Calculated properties

r²SCAN+U run on HfGeMoO6 in P42nm finished: hole effective mass mh* in the (001) plane = 7.6 mₑ, hole effective mass along the c axis = 21 mₑ